First-principles data

Compound & Case & Method & Remark & ΔE_B(O 1s, initial state) with respect to the pristine-film O average [eV] & O 1s binding energy shift in the initial-state approximation, relative to the same atom without the defect [eV] \\
\hline
InGaZnO4 quenched into the amorphous state at 270 K ps⁻¹ & O atom (bonded to 3 In; to 3 In and 1 Zn without the defect; 3.86 Å from the defect) at interstitial H (charge -1; as a hydroxyl; nearest metals Zn at 2.2 Å, Zn at 2.3 Å, In at 2.5 Å, In at 2.6 Å and In at 2.7 Å) & r²SCAN & not checked against measurements; a learned potential made the glass; metals trap two of the electrons, and in HSE06 such forms are almost never as stable as charge +1; includes a lasting rearrangement of the glass; without the cell's charged background, about 0.2 eV higher per unit of positive charge; with the core hole its sign may differ & -0.32 & -0.54 \\